Simulation summary

Task: estimate the r2SCAN shifted to the HSE06 gap result for Li6AtBr5 (C2/m, monoclinic).
Answer: photon energy at which the direct absorption coefficient reaches 1 μm⁻¹ 5.21 eV, calculated excess of the optical onset over the energy gap 0.26 eV, photon energy at which the direct absorption coefficient reaches 10 μm⁻¹ 5.97 eV, direct absorption coefficient at 589 nm 0.00 per μm and ideal solar conversion efficiency of a 0.5 micron thick PV cell without phonon-assisted absorption 0.0 %

Q: What does r2SCAN shifted to the HSE06 gap give for Nd4Zr3TiO14 (R-3m, rhombohedral) (remark: 4f levels left out)?
A: The photon energy at which the direct absorption coefficient reaches 1 μm⁻¹ is 5.05 eV, the calculated excess of the optical onset over the energy gap is 0.14 eV, the photon energy at which the direct absorption coefficient reaches 10 μm⁻¹ is 5.20 eV, the direct absorption coefficient at 589 nm is 0.00 per μm and the ideal solar conversion efficiency of a 0.5 micron thick PV cell without phonon-assisted absorption is 0.0 %.

Q: What does r2SCAN+rVV10 shifted to the HSE06 gap give for KAgBiCl5 (C2/c)?
A: The photon energy at which the direct absorption coefficient reaches 1 μm⁻¹ is 4.02 eV, the calculated excess of the optical onset over the energy gap is 0.13 eV, the photon energy at which the direct absorption coefficient reaches 10 μm⁻¹ is 4.37 eV, the direct absorption coefficient at 589 nm is 0.00 per μm and the ideal solar conversion efficiency of a 0.5 micron thick PV cell without phonon-assisted absorption is 0.0 %.

Q: What does r2SCAN+rVV10 shifted to the HSE06 gap give for haydeeite (Cu3Mg(OH)6Cl2)?
A: The photon energy at which the direct absorption coefficient reaches 1 μm⁻¹ is 4.19 eV, the calculated excess of the optical onset over the energy gap is 0.38 eV, the photon energy at which the direct absorption coefficient reaches 10 μm⁻¹ is 5.19 eV, the direct absorption coefficient at 589 nm is 0.00 per μm and the ideal solar conversion efficiency of a 0.5 micron thick PV cell without phonon-assisted absorption is 0.0 %.

Q: What does r2SCAN+rVV10 shifted to the HSE06 gap give for C5H6OS2 (P21/c)?
A: The photon energy at which the direct absorption coefficient reaches 1 μm⁻¹ is 4.27 eV, the calculated excess of the optical onset over the energy gap is 0.08 eV, the photon energy at which the direct absorption coefficient reaches 10 μm⁻¹ is 4.36 eV, the direct absorption coefficient at 589 nm is 0.00 per μm and the ideal solar conversion efficiency of a 0.5 micron thick PV cell without phonon-assisted absorption is 0.0 %.

Task: estimate the r2SCAN shifted to the HSE06 gap result for AcMgPuO6 (P312).
Answer: photon energy at which the direct absorption coefficient reaches 1 μm⁻¹ 3.01 eV, calculated excess of the optical onset over the energy gap 0.07 eV, photon energy at which the direct absorption coefficient reaches 10 μm⁻¹ 3.42 eV, direct absorption coefficient at 589 nm 0.00 per μm and ideal solar conversion efficiency of a 0.5 micron thick PV cell without phonon-assisted absorption 4.4 %

Q: What does r2SCAN+rVV10 shifted to the HSE06 gap give for RbZnSbCl6 (P312, trigonal)?
A: The photon energy at which the direct absorption coefficient reaches 1 μm⁻¹ is 4.31 eV, the calculated excess of the optical onset over the energy gap is 0.08 eV, the photon energy at which the direct absorption coefficient reaches 10 μm⁻¹ is 4.37 eV, the direct absorption coefficient at 589 nm is 0.00 per μm and the ideal solar conversion efficiency of a 0.5 micron thick PV cell without phonon-assisted absorption is 0.0 %.

Task: estimate the r2SCAN+rVV10 shifted to the HSE06 gap result for CdBr2·2H2O (C2/m, monoclinic).
Answer: photon energy at which the direct absorption coefficient reaches 1 μm⁻¹ 4.87 eV, calculated excess of the optical onset over the energy gap 0.54 eV, photon energy at which the direct absorption coefficient reaches 10 μm⁻¹ 5.47 eV, direct absorption coefficient at 589 nm 0.00 per μm and ideal solar conversion efficiency of a 0.5 micron thick PV cell without phonon-assisted absorption 0.0 %

Q: What does r2SCAN+rVV10 shifted to the HSE06 gap give for Ba4US6 (R-3c, rhombohedral)?
A: The photon energy at which the direct absorption coefficient reaches 1 μm⁻¹ is 2.81 eV, the calculated excess of the optical onset over the energy gap is 0.13 eV, the photon energy at which the direct absorption coefficient reaches 10 μm⁻¹ is 4.38 eV, the direct absorption coefficient at 589 nm is 0.00 per μm and the ideal solar conversion efficiency of a 0.5 micron thick PV cell without phonon-assisted absorption is 5.3 %.

Task: estimate the r2SCAN shifted to the HSE06 gap result for Cs2SrSnO4 (I-4).
Answer: photon energy at which the direct absorption coefficient reaches 1 μm⁻¹ 4.70 eV, calculated excess of the optical onset over the energy gap 0.45 eV, photon energy at which the direct absorption coefficient reaches 10 μm⁻¹ 5.16 eV, direct absorption coefficient at 589 nm 0.00 per μm and ideal solar conversion efficiency of a 0.5 micron thick PV cell without phonon-assisted absorption 0.0 %

Task: estimate the r2SCAN+rVV10 shifted to the HSE06 gap result for KTl2InBr6 (R-3, rhombohedral).
Answer: photon energy at which the direct absorption coefficient reaches 1 μm⁻¹ 3.88 eV, calculated excess of the optical onset over the energy gap 0.19 eV, photon energy at which the direct absorption coefficient reaches 10 μm⁻¹ 4.15 eV, direct absorption coefficient at 589 nm 0.00 per μm and ideal solar conversion efficiency of a 0.5 micron thick PV cell without phonon-assisted absorption 0.1 %

Q: What does r2SCAN+U shifted to the HSE06 gap give for Cs2MnZr3O8 (R3m, rhombohedral)?
A: The photon energy at which the direct absorption coefficient reaches 1 μm⁻¹ is 4.24 eV, the calculated excess of the optical onset over the energy gap is 0.26 eV, the photon energy at which the direct absorption coefficient reaches 10 μm⁻¹ is 5.50 eV, the direct absorption coefficient at 589 nm is 0.00 per μm and the ideal solar conversion efficiency of a 0.5 micron thick PV cell without phonon-assisted absorption is 0.0 %.

Task: estimate the r2SCAN+U shifted to the HSE06 gap result for pyroxmangite (MnSiO3) (P-1).
Answer: photon energy at which the direct absorption coefficient reaches 1 μm⁻¹ 5.33 eV, calculated excess of the optical onset over the energy gap 1.11 eV, photon energy at which the direct absorption coefficient reaches 10 μm⁻¹ 6.71 eV, direct absorption coefficient at 589 nm 0.00 per μm and ideal solar conversion efficiency of a 0.5 micron thick PV cell without phonon-assisted absorption 0.0 %

Task: estimate the r2SCAN shifted to the HSE06 gap result for CsLaSiO4 (P21/m).
Answer: photon energy at which the direct absorption coefficient reaches 1 μm⁻¹ 6.45 eV, calculated excess of the optical onset over the energy gap 0.20 eV, photon energy at which the direct absorption coefficient reaches 10 μm⁻¹ 6.66 eV, direct absorption coefficient at 589 nm 0.00 per μm and ideal solar conversion efficiency of a 0.5 micron thick PV cell without phonon-assisted absorption 0.0 %

Task: estimate the r2SCAN+rVV10 shifted to the HSE06 gap result for IrInH6 (C2, monoclinic).
Answer: photon energy at which the direct absorption coefficient reaches 1 μm⁻¹ 4.65 eV, calculated excess of the optical onset over the energy gap 1.16 eV, photon energy at which the direct absorption coefficient reaches 10 μm⁻¹ 4.73 eV, direct absorption coefficient at 589 nm 0.00 per μm and ideal solar conversion efficiency of a 0.5 micron thick PV cell without phonon-assisted absorption 0.0 %

Task: estimate the r2SCAN+rVV10 shifted to the HSE06 gap result for C8H12B2N4O5 (P21212, orthorhombic).
Answer: photon energy at which the direct absorption coefficient reaches 1 μm⁻¹ 5.14 eV, calculated excess of the optical onset over the energy gap 0.30 eV, photon energy at which the direct absorption coefficient reaches 10 μm⁻¹ 5.83 eV, direct absorption coefficient at 589 nm 0.00 per μm and ideal solar conversion efficiency of a 0.5 micron thick PV cell without phonon-assisted absorption 0.0 %

Task: estimate the r2SCAN shifted to the HSE06 gap result for Rb2TiF6 (P63mc, hexagonal).
Answer: photon energy at which the direct absorption coefficient reaches 1 μm⁻¹ 7.27 eV, calculated excess of the optical onset over the energy gap 0.01 eV, photon energy at which the direct absorption coefficient reaches 10 μm⁻¹ 7.58 eV, direct absorption coefficient at 589 nm 0.00 per μm and ideal solar conversion efficiency of a 0.5 micron thick PV cell without phonon-assisted absorption 0.0 %

Task: estimate the r2SCAN+rVV10 shifted to the HSE06 gap result for C10H8Er2N4O14S (C2/c, monoclinic) (remark: 4f levels left out).
Answer: photon energy at which the direct absorption coefficient reaches 1 μm⁻¹ 4.65 eV, calculated excess of the optical onset over the energy gap 0.01 eV, photon energy at which the direct absorption coefficient reaches 10 μm⁻¹ 4.72 eV, direct absorption coefficient at 589 nm 0.00 per μm and ideal solar conversion efficiency of a 0.5 micron thick PV cell without phonon-assisted absorption 0.0 %

Task: estimate the r2SCAN+rVV10 shifted to the HSE06 gap result for C21H34O4SSi (P1, triclinic).
Answer: photon energy at which the direct absorption coefficient reaches 1 μm⁻¹ 4.99 eV, calculated excess of the optical onset over the energy gap 0.04 eV, photon energy at which the direct absorption coefficient reaches 10 μm⁻¹ 5.35 eV, direct absorption coefficient at 589 nm 0.00 per μm and ideal solar conversion efficiency of a 0.5 micron thick PV cell without phonon-assisted absorption 0.0 %

Task: estimate the r2SCAN+rVV10 shifted to the HSE06 gap result for Cs3La2YSe6 (C2/m, monoclinic).
Answer: photon energy at which the direct absorption coefficient reaches 1 μm⁻¹ 3.22 eV, calculated excess of the optical onset over the energy gap 0.40 eV, photon energy at which the direct absorption coefficient reaches 10 μm⁻¹ 3.36 eV, direct absorption coefficient at 589 nm 0.00 per μm and ideal solar conversion efficiency of a 0.5 micron thick PV cell without phonon-assisted absorption 2.5 %

Q: What does r2SCAN+rVV10 shifted to the HSE06 gap give for AcAgCl4 (C2/m, monoclinic)?
A: The photon energy at which the direct absorption coefficient reaches 1 μm⁻¹ is 5.09 eV, the calculated excess of the optical onset over the energy gap is 0.96 eV, the photon energy at which the direct absorption coefficient reaches 10 μm⁻¹ is 6.32 eV, the direct absorption coefficient at 589 nm is 0.00 per μm and the ideal solar conversion efficiency of a 0.5 micron thick PV cell without phonon-assisted absorption is 0.0 %.

Task: estimate the r2SCAN+U+rVV10 shifted to the HSE06 gap result for CsFeBr4 (Pnma).
Answer: photon energy at which the direct absorption coefficient reaches 1 μm⁻¹ 3.13 eV, calculated excess of the optical onset over the energy gap 0.05 eV, photon energy at which the direct absorption coefficient reaches 10 μm⁻¹ 3.29 eV, direct absorption coefficient at 589 nm 0.00 per μm and ideal solar conversion efficiency of a 0.5 micron thick PV cell without phonon-assisted absorption 3.3 %

Q: What does r2SCAN shifted to the HSE06 gap+SOC give for FrIF2 (R-3m, rhombohedral)?
A: The photon energy at which the direct absorption coefficient reaches 1 μm⁻¹ is 5.71 eV, the calculated excess of the optical onset over the energy gap is 2.04 eV, the photon energy at which the direct absorption coefficient reaches 10 μm⁻¹ is 6.60 eV, the direct absorption coefficient at 589 nm is 0.00 per μm and the ideal solar conversion efficiency of a 0.5 micron thick PV cell without phonon-assisted absorption is 0.0 %.

Q: What does r2SCAN shifted to the HSE06 gap give for Na2LiCeF8 (P2/m)?
A: The photon energy at which the direct absorption coefficient reaches 1 μm⁻¹ is 4.33 eV, the calculated excess of the optical onset over the energy gap is 0.01 eV, the photon energy at which the direct absorption coefficient reaches 10 μm⁻¹ is 4.36 eV, the direct absorption coefficient at 589 nm is 0.00 per μm and the ideal solar conversion efficiency of a 0.5 micron thick PV cell without phonon-assisted absorption is 0.0 %.

Task: estimate the r2SCAN shifted to the HSE06 gap result for SrAgAlF6 (P-31c, trigonal).
Answer: photon energy at which the direct absorption coefficient reaches 1 μm⁻¹ 6.39 eV, calculated excess of the optical onset over the energy gap 1.27 eV, photon energy at which the direct absorption coefficient reaches 10 μm⁻¹ 8.48 eV, direct absorption coefficient at 589 nm 0.00 per μm and ideal solar conversion efficiency of a 0.5 micron thick PV cell without phonon-assisted absorption 0.0 %

Q: What does r2SCAN shifted to the HSE06 gap give for NaVOF4·H2O (Pna21, orthorhombic)?
A: The photon energy at which the direct absorption coefficient reaches 1 μm⁻¹ is 5.21 eV, the calculated excess of the optical onset over the energy gap is 0.05 eV, the photon energy at which the direct absorption coefficient reaches 10 μm⁻¹ is 6.30 eV, the direct absorption coefficient at 589 nm is 0.00 per μm and the ideal solar conversion efficiency of a 0.5 micron thick PV cell without phonon-assisted absorption is 0.0 %.

Task: estimate the r2SCAN shifted to the HSE06 gap result for PbAl2Ti2O8 (P-3, trigonal).
Answer: photon energy at which the direct absorption coefficient reaches 1 μm⁻¹ 5.71 eV, calculated excess of the optical onset over the energy gap 0.06 eV, photon energy at which the direct absorption coefficient reaches 10 μm⁻¹ 5.71 eV, direct absorption coefficient at 589 nm 0.00 per μm and ideal solar conversion efficiency of a 0.5 micron thick PV cell without phonon-assisted absorption 0.0 %

Q: What does r2SCAN shifted to the HSE06 gap+SOC give for K3Ac2BiSe6 (C2/m, monoclinic)?
A: The photon energy at which the direct absorption coefficient reaches 1 μm⁻¹ is 2.79 eV, the calculated excess of the optical onset over the energy gap is 0.02 eV, the photon energy at which the direct absorption coefficient reaches 10 μm⁻¹ is 2.79 eV, the direct absorption coefficient at 589 nm is 0.00 per μm and the ideal solar conversion efficiency of a 0.5 micron thick PV cell without phonon-assisted absorption is 7.2 %.

Q: What does r2SCAN+rVV10 shifted to the HSE06 gap give for C6H10N8O5 (P-1)?
A: The photon energy at which the direct absorption coefficient reaches 1 μm⁻¹ is 4.59 eV, the calculated excess of the optical onset over the energy gap is 0.08 eV, the photon energy at which the direct absorption coefficient reaches 10 μm⁻¹ is 4.62 eV, the direct absorption coefficient at 589 nm is 0.00 per μm and the ideal solar conversion efficiency of a 0.5 micron thick PV cell without phonon-assisted absorption is 0.0 %.

Q: What does r2SCAN shifted to the HSE06 gap give for Mg4MnS5 (C2/m, monoclinic)?
A: The photon energy at which the direct absorption coefficient reaches 1 μm⁻¹ is 3.80 eV, the calculated excess of the optical onset over the energy gap is 0.35 eV, the photon energy at which the direct absorption coefficient reaches 10 μm⁻¹ is 4.87 eV, the direct absorption coefficient at 589 nm is 0.00 per μm and the ideal solar conversion efficiency of a 0.5 micron thick PV cell without phonon-assisted absorption is 0.3 %.

Task: estimate the r2SCAN shifted to the HSE06 gap result for YBi7Ti6O24 (P1, triclinic).
Answer: photon energy at which the direct absorption coefficient reaches 1 μm⁻¹ 4.29 eV, calculated excess of the optical onset over the energy gap 0.64 eV, photon energy at which the direct absorption coefficient reaches 10 μm⁻¹ 4.64 eV, direct absorption coefficient at 589 nm 0.00 per μm and ideal solar conversion efficiency of a 0.5 micron thick PV cell without phonon-assisted absorption 0.0 %

Task: estimate the r2SCAN shifted to the HSE06 gap+SOC result for NaAgPbCl4 (Imma, orthorhombic).
Answer: photon energy at which the direct absorption coefficient reaches 1 μm⁻¹ 3.92 eV, calculated excess of the optical onset over the energy gap 0.16 eV, photon energy at which the direct absorption coefficient reaches 10 μm⁻¹ 4.12 eV, direct absorption coefficient at 589 nm 0.00 per μm and ideal solar conversion efficiency of a 0.5 micron thick PV cell without phonon-assisted absorption 0.1 %